| Crystal | Case | Theory | Remark | log₁₀ of the uptake selectivity ratio, Mo(110) over hydroxylated Si3N4, at 150 °C | log₁₀ of the uptake selectivity ratio, Mo(110) over hydroxylated Si3N4, at 250 °C | log₁₀ of the uptake selectivity ratio, Mo(110) over hydroxylated Si3N4, at 350 °C |
|---|---|---|---|---|---|---|
| pristine Mo(110) against a β-Si3N4(0001) surface carrying 6.0 OH and 6.0 NH groups per nm² | initial uptake of bis(tert-butylimido)bis(dimethylamido)molybdenum with no inhibitor, precursor at 10 Pa | transition-state theory on optB88-vdW//r2SCAN+rVV10 (no better than guessing on published processes) | r2SCAN+rVV10 missed its lab check on sticking probabilities; first steps on ideal surfaces, not a film's selectivity; the slab has a lower form; this approach missed its lab check on selectivity; uptake on Mo(110) may be too high | 0.0 | 0.0 | 0.1 |